First-principles data

[PBEsol] NiScTi (Pnma, orthorhombic): incompressibility = 114 GPa
[PBEsol] Ti6CoAu (I4/mmm): incompressibility = 142 GPa
[MACE-MPA-0 (machine-learned potential)] Pt3Si4 (C2/m, monoclinic): incompressibility = 170 GPa
[PET-OMat-S (machine-learned potential)] CCoGaMo (P63mc, hexagonal): incompressibility = 181 GPa